DFT results

compound, symmetry, system, experimental value, method, remark, result
monoclinic tantalum diantimonide, "C2/m, #12", -, -, r2SCAN meta-GGA, -, density 10.33 g/cc; energy relative to competing phases -55 meV atom⁻¹; cohesive energy (E_coh) 4.53 eV/atom; DOS(EF) 0.11 per eV per atom
orthorhombic TiReB3(131) surface, "Cmcm, #63", -, -, DFT (PBEsol), -, E_vac − EF 4.78 eV
triclinic GdAgCd10O8S4, "P1, #1", -, -, r2SCAN meta-GGA, the magnetic order is undecided, largest local moment 6.84 μ_B; saturation magnetic polarisation Js 0.20 T; E(lowest non-FM order) − E(FM) 0.0 meV per magnetic atom
BaSrScO3Cl, P-421m, (001) surface, -, r2SCAN meta-GGA, -, ionization energy 5.96 eV
orthorhombic lithium carbide, "Immm, #71", -, -, r2SCAN meta-GGA, -, clamped-ion permittivity ε∞ computed with the r2SCAN functional 3.14
orthorhombic Pd6PtAu2Hg9, "Cmmm, #65", -, -, r2SCAN meta-GGA, -, magnetic moment per atom 0.00 μB/atom
Rh2Te2O6(TeO3), Cc, -, -, r2SCAN meta-GGA, -, OH adsorption free energy -0.24 eV; O₂ evolution overvoltage 0.86 V; ΔG_O* − ΔG_OH* 1.21 eV; absolute difference between 1.6 eV and the free energy change of the OH-to-O step 0.39 eV
La4Bi2MgO4, Cmce, -, -, QSGW, -, calculated energy band gap 1.10 eV
Si12B13O24N13, P-6, -, -, r2SCAN meta-GGA, -, ΔEf -2.31 eV/atom
rhombohedral CoAl3O6(10-11) surface, "R-3c, #167", spin-unpolarized, -, r2SCAN+U, -, ionization energy 6.41 eV
CsW3S7, C2, neutral W vacancy, -, r2SCAN+rVV10, -, vacancy-induced change in total magnetic moment 0.00 μ_B
tetragonal magnesium tin nitride, "I41/amd, #141", -, -, r2SCAN+rVV10, -, density 6.41 g/cc; energy relative to competing phases 62 meV atom⁻¹; cohesive energy (E_coh) 4.22 eV/atom
monoclinic BBO(001) surface, "P21/c, #14", -, -, r2SCAN+rVV10, -, surface energy γ 0.86 J/m2
monoclinic Hf2ZrO(010) surface, "Cc, #9", -, -, r2SCAN meta-GGA, -, surface energy γ 2.00 J/m2
monoclinic InGeF7, "P21, #4", -, -, r2SCAN meta-GGA, -, incompressibility 53 GPa
tetragonal CuMg2ScTe4, "I-4, #82", -, -, r2SCAN+rVV10, -, volume 31.7 Å^3/atom
orthorhombic Li2GeSe3, "Cmc21, #36", -, -, HSE06 hybrid DFT, -, calculated lowest direct bandgap 2.88 eV; calculated band gap including spin-orbit coupling 2.50 eV
monoclinic Ca8Ni15O20(PO6)(O2)7, "Pm, #6", -, -, r2SCAN+U, the magnetic order is undecided, largest local moment 1.59 μ_B; saturation magnetic polarisation Js 0.00 T; absolute value of the spin polarization at EF 5 %; E(lowest non-FM order) − E(FM) -3 meV per magnetic atom
cubic ordered InAs0.25P0.75, "P-43m, #215", H in an interstitial position, -, r2SCAN+rVV10, -, ΔV_rel(H_i) 9.4 Å^3; change in total magnetic moment of the cell on adding one H atom 0.93 μ_B
tetragonal BaZnAl4Si2, "P4/mmm, #123", -, -, DFT (PBEsol), -, rigidity modulus 30 GPa; elastic modulus 76 GPa
monoclinic RbAuSe3, "C2/c, #15", -, -, r2SCAN+rVV10, -, magnetic moment per atom 0.00 μB/atom
tetragonal In4GeTe4, "I-4, #82", -, -, r2SCAN+rVV10, -, rigidity modulus 17 GPa; elastic modulus 44 GPa
Ti2Co3Ni3, P-6m2, (0001) surface, -, r2SCAN meta-GGA, -, surface energy γ 2.28 J/m2
melilite-type Ba2MgGe2O7, -, -, -, HSE06 hybrid DFT, -, calculated energy band gap 5.53 eV
tetragonal RbMnZnAs2, "I-4m2, #119", -, -, the study of a magnetic slab (r2SCAN), -, m_surf − m_bulk for the most magnetic element -0.01 μ_B
LiCa4FePd10O16, I-42m, -, -, r2SCAN meta-GGA, -, magnetic moment per atom 0.11 μB/atom
rhombohedral Ni7Al6Si2, "R-3m, #166", He in an interstitial position, -, r2SCAN meta-GGA, -, binding energy Eb of one inserted He atom -1.66 eV; ΔV_rel(He_i) 3.8 Å^3; change in total magnetic moment of the cell on adding one He atom 0.00 μ_B
tetragonal Ni2CuZn2Si(103) surface, "P4/mmm, #123", spin-unpolarized, -, DFT (PBEsol), -, E_vac − EF 4.92 eV
tetragonal HfZr2N3, "I4/mmm, #139", -, -, DFT (PBEsol), -, incompressibility 274 GPa
monoclinic Zn2PSe2S, "C2/m, #12", -, -, HSE06 hybrid DFT, -, volume 25.2 Å^3/atom
cubic LiNi2Al, "Fm-3m, #225", -, -, r2SCAN meta-GGA, -, density 5.64 g/cc; energy relative to competing phases 20 meV atom⁻¹; cohesive energy (E_coh) 3.98 eV/atom; DOS(EF) 0.34 per eV per atom
β-gallium(II) sulfide, -, -, density = 3.86 g/cm³ (hexagonal (lamellar)), optB86b-vdW, -, density 3.86 g/cc; energy relative to competing phases -89 meV atom⁻¹